Calculated properties

With r²SCAN, we obtain for substitutional Ge on the Ni site in amorphous Ni₆₀Nb₄₀ (mean over sites) (remark: not checked against measurements; a learned potential made the glass; only 2 sites gave a value; sites were chosen for an easy hop of the host's atom) an impurity–vacancy binding energy with a neighboring V_Ni (positive values mean attraction) of 0.22 eV and a hopping barrier to a neighbouring vacant Ni site of 0.20 eV.